Calculated properties

Within r2SCAN, a B-vacancy complex ($\mathrm{B_{Si}}$–$\mathrm{Va_{Si}}$) in Si (charge +1, C3v symmetry) is found to have an average B–Si bond length (3 bonds of the defect B, 64-site supercell, single k-point) of 2.043 angstrom and a total spin moment m$_{spin}$ of 0 μB.